DFT results

DFT-r2SCAN run on non-crystalline InGaZnO₄, O atom (bonded to 1 In and 2 Ga; 2.25 Å from the defect) at interstitial H (charge +1; as a hydroxyl; nearest metals Ga at 2.4 Å, Ga at 2.5 Å, Zn at 2.7 Å, Ga at 3.0 Å and Ga at 3.1 Å) (remark: not checked against measurements; a learned potential made the glass; without the cell's charged background, about 0.2 eV higher per unit of positive charge; with the core hole its sign may differ) finished: initial-state O 1s binding-energy shift (relative to its element's mean in the defect-free film) = -0.20 eV, initial-state O 1s binding-energy shift (relative to the same atom without the defect) = -0.08 eV